crystal & space group & functional & result & expt. \\
\hline
Al$_{3}$GaV$_{2}$Zr$_{3}$ & P6$_{3}$/mcm & DFT (r2SCAN) & density 5.41 g/cm³; signed distance to the hull of all other phases (positive above) 141 meV per atom; E$_{coh}$ per atom 4.82 eV/atom; D(E$_{F}$) 0.58 per eV per atom & - \\
CuTe & Cmcm & DFT (r2SCAN) & density 6.42 g/cm³; E$_{coh}$ per atom 3.12 eV/atom; D(E$_{F}$) 0.34 per eV per atom & CuTe (Pmmn): cohesive energy 578 kJ/mol (heats of formation); CuTe (orthorhombic, Pmmn): density 7.09 g/cm³ (298 K) \\